aqueous [Zr(C4H3O6)(OH)2(H2O)2]⁻, distorted pentagonal bipyramidal, singlet, ligand bound by 1 alcohol O, 1 alcohol OH and 1 carboxyl O, protonated at coordinated alcohol O; ligand, in any protonation state: L-tartrate
functional: B3LYP-D4/C-PCM with no outer waters
Zr–ligand alcohol O bond length: 2.058 Å
bond distance between the zirconium centre and the carboxyl O donor atom: 2.269 Å
bond length between zirconium and the ligand's alcohol OH: 2.493 Å
smallest Zr–O bond length to a hydroxido ligand: 2.013 Å
largest Zr–O(hydroxido) bond distance: 2.029 Å
r$_{min}$(Zr–O$_{water}$): 2.287 Å